r2SCAN meta-GGA run on non-crystalline Ca22W78 (remark: a learned potential made the glass; the alloy has partly unmixed) finished: DC electrical resistivity at 300 K in the Kubo–Greenwood formalism = 182 uOhm cm
r2SCAN meta-GGA run on non-crystalline Ag3Mg70Zn27 (remark: a learned potential made the glass) finished: DC electrical resistivity at 300 K in the Kubo–Greenwood formalism = 48.7 uOhm cm
r2SCAN meta-GGA run on non-crystalline B32Ta23W45 (remark: a learned potential made the glass) finished: DC electrical resistivity at 300 K in the Kubo–Greenwood formalism = 172 uOhm cm
r2SCAN meta-GGA run on non-crystalline Ni54P6Ta40 (remark: a learned potential made the glass; some cells are partly ordered) finished: DC electrical resistivity at 300 K in the Kubo–Greenwood formalism = 170 uOhm cm
r2SCAN meta-GGA run on non-crystalline B24Nb8Ta39Ti29 (remark: a learned potential made the glass) finished: DC electrical resistivity at 300 K in the Kubo–Greenwood formalism = 175 uOhm cm
r2SCAN meta-GGA run on amorphous Zr74Ir26 (remark: a learned potential made the glass) finished: DC electrical resistivity at 300 K in the Kubo–Greenwood formalism = 161 uOhm cm
r2SCAN meta-GGA run on amorphous Cu56B22P22 (remark: a learned potential made the glass) finished: DC electrical resistivity at 300 K in the Kubo–Greenwood formalism = 286 uOhm cm
r2SCAN meta-GGA run on non-crystalline Al24W76 (remark: a learned potential made the glass; some cells are partly ordered) finished: DC electrical resistivity at 300 K in the Kubo–Greenwood formalism = 168 uOhm cm
r2SCAN meta-GGA run on amorphous Si56W44 (remark: a learned potential made the glass) finished: DC electrical resistivity at 300 K in the Kubo–Greenwood formalism = 265 uOhm cm
r2SCAN meta-GGA run on non-crystalline Ta0.5Al0.5 (remark: a learned potential made the glass; some cells are partly ordered) finished: DC electrical resistivity at 300 K in the Kubo–Greenwood formalism = 207 uOhm cm
r2SCAN meta-GGA run on non-crystalline Ta51Ti49 (remark: a learned potential made the glass; some cells are partly ordered) finished: DC electrical resistivity at 300 K in the Kubo–Greenwood formalism = 150 uOhm cm
r2SCAN meta-GGA run on non-crystalline W68Zr32 (remark: a learned potential made the glass) finished: DC electrical resistivity at 300 K in the Kubo–Greenwood formalism = 155 uOhm cm
r2SCAN meta-GGA run on non-crystalline B32Ta68 (remark: a learned potential made the glass) finished: DC electrical resistivity at 300 K in the Kubo–Greenwood formalism = 181 uOhm cm
r2SCAN meta-GGA run on non-crystalline W71Zr29 (remark: a learned potential made the glass; some cells are partly ordered) finished: DC electrical resistivity at 300 K in the Kubo–Greenwood formalism = 146 uOhm cm
r2SCAN meta-GGA run on amorphous Ti37Zr27B20Si16 (remark: a learned potential made the glass) finished: DC electrical resistivity at 300 K in the Kubo–Greenwood formalism = 215 uOhm cm
r2SCAN meta-GGA run on non-crystalline Al13Hf35Ni52 (remark: a learned potential made the glass; some cells are partly ordered) finished: DC electrical resistivity at 300 K in the Kubo–Greenwood formalism = 171 uOhm cm
r2SCAN meta-GGA run on non-crystalline P18Pt8W74 (remark: a learned potential made the glass) finished: DC electrical resistivity at 300 K in the Kubo–Greenwood formalism = 165 uOhm cm
r2SCAN meta-GGA run on non-crystalline Ca54Ni7Ti21Zr18 (remark: a learned potential made the glass; the alloy has partly unmixed) finished: DC electrical resistivity at 300 K in the Kubo–Greenwood formalism = 160 uOhm cm
r2SCAN meta-GGA run on non-crystalline Ca24La12Ti58W6 (remark: a learned potential made the glass; the alloy has partly unmixed) finished: DC electrical resistivity at 300 K in the Kubo–Greenwood formalism = 203 uOhm cm
r2SCAN meta-GGA run on non-crystalline Hf34P13Zr53 (remark: a learned potential made the glass; some cells are partly ordered) finished: DC electrical resistivity at 300 K in the Kubo–Greenwood formalism = 177 uOhm cm
r2SCAN meta-GGA run on non-crystalline B10Mo31W59 (remark: a learned potential made the glass; some cells are partly ordered) finished: DC electrical resistivity at 300 K in the Kubo–Greenwood formalism = 139 uOhm cm